DFT results

gaseous TaCl3(OtBu), name: (tert-butoxo)trichlorotantalum by ωB97X-D3(BJ) => stockholder (Hirshfeld) charge on Ta 0.58 e, Hirshfeld partial charge on each chlorine atom -0.18 e, Hirshfeld charge on the tert-butoxide ligand -0.03 e, Hirshfeld ρ_s(Ta) 0.79, Hirshfeld atomic spin population of each Cl 0.05, Hirshfeld spin population on the tert-butoxide ligand 0.04
aqueous-phase hydrolysis of the Ge-O linkage by water in the GeCl3-OGeH3 cluster representing GeO2, pure water, 3 explicit water molecules added, via the associative pathway by ωB97M-V/C-PCM//B3LYP-D4 (remark: this method missed its lab check; the change with temperature is unreliable; the vibrations don't confirm a saddle) => log10 of the pseudo-first-order Eyring rate constant per bond in s⁻¹ at 80 °C in pure water 5.7, log10 of the pseudo-first-order Eyring rate constant per bond in s⁻¹ at 160 °C in pure water 5.4